adsorbate-free Cu(100) surface, ordered monolayer of the amine C8H19N (R-NH2 → RNH2*, R = octyl), 3.94 molecules/nm², 1 per cell / rev-vdW-DF2 (remark: not checked against measurements) / per-molecule reaction energy ΔEr (from the uncoated surface and gaseous reactant, ΔEr < 0 favorable) -1.31 eV / monolayer formation energy per unit area from the uncoated surface and the gas (negative if favourable) -5.2 eV/nm² / bare-surface work function Φ0 4.82 eV